DFT results

According to DFT (PBEsol), SnS-structured monolayer PbGeSSe with Ge and Se uppermost and Pb and S lowermost (relaxed from a polar start) (remark: not checked against measurements) has an armchair lattice constant of 4.168 Å, a lattice parameter (zigzag) of 4.051 Å, a thickness measured from the bottom atomic plane to the top atomic plane of 2.75 Å, a polar cation displacement along the armchair direction of 0.211 Å, a 2D electric polarization in the plane of the sheet of 203 pC/m and a ΔV (vacuum above minus vacuum below) of -1.105 V.